Computed values

* Ba3Ga2Al3 (space group P63/mmc): DFT-r2SCAN (1/ρ)(dρ/dT) at 300 K 0.35 % per K, ρ(77 K) 18 μΩ-cm, resistivity of a 8 nm nanowire along the most favorable of the three axes at 300 K 110 μΩ-cm, current-weighted carrier mean free path ℓ (300 K) 3.6 nm, τ_Drude (300 K) 7.1 fs, electronic thermal conductivity from the Wiedemann–Franz law at 300 K 7.7 W/m-K